Calculated properties

Within r²SCAN+U, β-vanadium(IV) oxide sulfate is found to have a 1D u_rms(V) at 0 K of 0.039 angstrom, a 1D u_rms(S) at 0 K of 0.039 angstrom and a 1D u_rms(O) at 0 K of 0.061 angstrom.

Within r2SCAN meta-GGA, GeRhTa (F-43m) is found to have a 1D u_rms(Ta) at 0 K of 0.027 angstrom, a 1D u_rms(Rh) at 0 K of 0.031 angstrom and a 1D u_rms(Ge) at 0 K of 0.037 angstrom.

Within r2SCAN meta-GGA, IrF4 (Fdd2) is found to have a 1D u_rms(Ir) at 0 K of 0.031 angstrom and a 1D u_rms(F) at 0 K of 0.063 angstrom.

rock-salt ScS (Fm-3m) was studied in r2SCAN meta-GGA, where its 1D u_rms(Sc) at 0 K equals 0.050 angstrom and its 1D u_rms(S) at 0 K equals 0.047 angstrom.

Within r2SCAN meta-GGA, B2GeMgO6 (C2/c) is found to have a 1D u_rms(Mg) at 0 K of 0.046 angstrom, a 1D u_rms(Ge) at 0 K of 0.034 angstrom, a 1D u_rms(B) at 0 K of 0.050 angstrom and a 1D u_rms(O) at 0 K of 0.049 angstrom.

Within r2SCAN meta-GGA, CdSe5Zn4 (R3m) is found to have a 1D u_rms(Cd) at 0 K of 0.047 angstrom, a 1D u_rms(Zn) at 0 K of 0.049 angstrom and a 1D u_rms(Se) at 0 K of 0.043 angstrom.

Within r2SCAN meta-GGA, ε-Au3In is found to have a 1D u_rms(Au) at 0 K of 0.041 angstrom and a 1D u_rms(In) at 0 K of 0.042 angstrom.

Within r²SCAN+rVV10, Cl9Cs3Nb2 (P6_3/mmc) is found to have a 1D u_rms(Cs) at 0 K of 0.050 angstrom, a 1D u_rms(Nb) at 0 K of 0.040 angstrom and a 1D u_rms(Cl) at 0 K of 0.062 angstrom.